Calculated properties

orthorhombic Mg3V2O8 (magnesium vanadium oxide) (Cmce, No. 64); hybrid DFT (HSE06); theoretical Eg (direct): 5.00 eV [experimental value: optical gap = 3.85 eV (fundamental absorption boundary, optical absorption)]